When Zr incorporated on the Sc sublattice (Zr_Sc) in Mg9LaSc2 [C2/m] (1 of 6 replaced) is calculated with r²SCAN, the lattice constant a is 10.28 Å, the lattice constant b is 5.936 Å, the lattice constant c is 10.28 Å, the mean distance from the doped site to its 15 nearest neighbours is 3.423 Å and the change in volume per atom is -0.494 %.
We ran PBEsol on Rb2LiLuCl6 [Fm-3m] and found that its lattice constant a is 10.16 Å. As measured, it has a = 10.269 Å (elpasolite (cubic K2NaAlF6 type), powder X-ray diffraction).